Formula  System  Functional  Remark  Result
amorphous HfO2 with 6.7 OH/nm²  HfCl4 adsorbed on a full inhibitor layer of FC6H4NH2 (bound by FC6H4NH2 + OH* → C6H5NF* + H2O; 3.3 per nm²), less one molecule per cell,, lateral cell area: 1.19 nm²  optB88-vdW//r2SCAN+rVV10  not checked against measurements; includes a rearrangement of the surface; one patch of a glass that a learned potential made  molecular adsorption energy (negative if bound) -2.57 eV
amorphous SiO2 with 4.1 OH per nm²  (ethylcyclopentadienyl)(pyrrolyl)ruthenium adsorbed on a full inhibitor layer of (dimethylamino)trimethylsilane (bound by SiMe3(NMe2) + H* → SiC3H9* + C2H7N; 2.8 per nm²), less one molecule per cell,, 1.45 nm² cell, gas at 10 Pa  transition-state theory on optB88-vdW//r2SCAN+rVV10  not checked against measurements; one patch of a glass that a learned potential made; the slab has a lower form; with estimated vibrations  log10 of the equilibrium fractional coverage by the intact molecule, ignoring reactions (250 °C) -5.6
TiN (100), bare  reaction ZrCp(NMe2)3 → C11H22N3Zr* + H* (by C-H scission, with the H going to the surface's N; ZrCp(NMe2)3 = (cyclopentadienyl)tris(dimethylamido)zirconium), lateral cell area: 1.16 nm²  r2SCAN+rVV10  this method missed its lab check on barriers; crowded by its periodic images  activation barrier (from the adsorbed state) 1.25 eV; transition-state energy (relative to the separated reactants) -1.19 eV
bare (110) face of tungsten  bis(cyclopentadienyl)dimethylhafnium adsorbed on a full inhibitor layer of butanethiol (bound by BuSH → C4H9S* + ½ H2; 6.1 per nm²), less one molecule per cell,, lateral cell area: 1.48 nm²  r2SCAN+rVV10  the reference layer relaxed to a lower form  shortest distance from the molecule's H to an inhibitor's H 2.21 Å; height of the precursor's Hf above the undisturbed layer's top heavy atom 3.0 Å; net Bader charge of the adsorbed molecule 0.01 e